formula & symmetry & case & theory & remark & result \\
\hline
Ba-substituted polar orthorhombic ZrO$_2$ with Ba on 3.12% of cation sites and 1.56% of the O sites vacant to compensate it & - & (001) film at -1% biaxial strain, one quasi-random Zr31BaO63 cell & r2SCAN & not checked against measurements & cell parameter a 5.255 Å; b lattice parameter 5.024 Å; c-axis length 5.157 Å \\
bare W(110) versus amorphous Si$_3$N$_4$ with 4.3 NH$_2$ and 4.3 NH per nm² & - & initial uptake of Mo(CO)6 after the inhibitor butyl(dimethylamino)dimethylsilane (100 Pa; a layer with a one-molecule gap in each cell wherever it stays), precursor at 10 Pa & transition-state theory on rev-vdW-DF2//r2SCAN+rVV10 (no better than guessing on published processes) & this method missed its lab check on sticking probabilities; first steps on ideal surfaces, not a film's selectivity; one patch of a glass that a learned potential made; the slab has a lower form; this approach missed its lab check on selectivity; uptake on W(110) is rough & base-10 logarithm of the uptake rate on W(110) relative to Si$_3$N$_4$ at 150 °C 13.2; base-10 logarithm of the uptake rate on W(110) relative to Si$_3$N$_4$ at 250 °C 11.5; base-10 logarithm of the uptake rate on W(110) relative to Si$_3$N$_4$ at 350 °C 10.3 \\
SiO$_2$ on (11$\bar{2}$0)-oriented SiC (4H polytype) & - & O atom (bonded to 1 C at 1.20 Å; bonded to the added C; 1.8 Å into the amorphous SiO2 from the interface) at interstitial C (charge 0; 0.8 Å into the amorphous SiO2 from the interface) in a stack & HSE06 ΔSCF & atoms' shifts narrowly missed their lab check; one small model of the interface; atoms move off their sites & O 1s BE shift vs. the same atom without the defect -0.83 eV \\
CuAl$_2$ & I4/mcm & Cr diffusion by exchange with a vacancy, on Al's site, paired with a vacancy of Al & optB86b-vdW on r2SCAN geometries & the same calculation in r2SCAN missed its lab check; an upper bound & activation energy for diffusion with a frozen-in vacancy concentration 0.58 eV \\
a 4-atom Ag cluster on monolayer 1T-HfS2 & - & lowest heaped or upright form & r2SCAN+rVV10 & - & shortest Ag-Ag internuclear distance in the cluster 2.68 Å; shortest distance to a surface S atom 2.58 Å; cluster charge by Bader (QTAIM) partitioning 1.12 e; m$_s$ of the cluster (Hirshfeld, net) 0.0 μB; E$_{adh}$ (vs. isolated cluster at its as-adsorbed geometry, positive if bound) 3.51 eV \\
rutile SnO2 & P42/mnm & Fe on Sn's site, charge +1, spin 3/2, about D2h symmetry, nucleus: Sn with 6 O at 2.04 to 2.12 Å, 3.17 Å from the atom with the most spin, mean of 2 alike & DD-PBE0 on HSE06 geometries & the ground state is unsure; the isotropic part lacks core polarization & Fermi contact term of the ¹¹⁹Sn hyperfine interaction -83.1 MHz; ¹¹⁹Sn dipolar hyperfine coupling T (A∥ = a$_{iso}$ + 2T) -3.95 MHz \\
HfO$_2$ on (001) silicon & - & O atom (bonded to 3 Hf at 1.99 to 2.32 Å; 3.3 Å from the defect's centre; 3.0 Å into the amorphous HfO2 from the interface) at an O vacancy (charge +2; 4.2 Å into the amorphous HfO2 from the interface) in a stack & HSE06 ΔSCF & atoms' shifts narrowly missed their lab check; one small model of the interface; includes a wider rearrangement of the stack; atoms move off their sites; the defect has rebonded away from its first site; not converged with the cell's size & O 1s core-level shift with respect to the mean binding energy in the interior of a-HfO$_2$ without the defect 0.94 eV \\
SiCl$_3$F* dissociation to SiCl$_2$F* + Cl* over the hexagonal MoSi$_2$(10$\bar{1}$1) surface with Si termination & - & - & r2SCAN+rVV10//rev-vdW-DF2 & not checked against measurements & ΔE$_{rxn}$ (species adsorbed separately) -0.91 eV \\